First-principles data

rSCAN predicts that rock-salt AgCl (space group Fm-3m) (started as P21/m) has a relative energy (rocksalt phase = 0) of 0.00 meV/atom.